optB88-vdW//rev-vdW-DF2 predicts that CH3CH2OH adsorbed on Ru(0001) precovered with 1.3 cod per nm² (1.59 nm² cell, cod: 1,5-cyclooctadiene) (remark: the same calculation in rev-vdW-DF2 missed its lab check on clean surfaces; the clean surface's cell may differ in width; it binds differently on the clean surface) has a change in adsorption energy from the clean surface (positive if weaker) of 0.11 eV.